| compound | system | functional | frozen-ion piezoelectric stress coefficient e33 [C m⁻²] | internal-strain term of e33 [C m⁻²] | clamped-ion elastic stiffness constant c33 [GPa] |
|---|---|---|---|---|---|
| wurtzite GaN with Fe on 4.17% of the cation sites | stress-free, one quasi-random Ga46Fe2N48 cell, single domain | r2SCAN+rVV10 | -0.90 | 1.68 | 460 |
| polar orthorhombic ZrO₂ (space group Pca2_1) with 3.12% of the cations replaced by Al and 1.56% of the anions replaced by Cl | zero external stress, one Zr₃₁AlO₆₃Cl SQS supercell, one domain, index 1 for the long axis and 3 for the polar axis, pointing along P relative to fluorite | r2SCAN+rVV10 | 0.62 | -2.44 | 421 |